Simulation summary

Crystal  System  Method  Defect bond length d_F-Si from a single-k-point calculation in the 64-site supercell [angstrom]
c-Si  Au-F pair (Au_Si–F_i), charge -1, C1 but nearly Cs symmetry  PBEsol at r2SCAN's lattice  1.649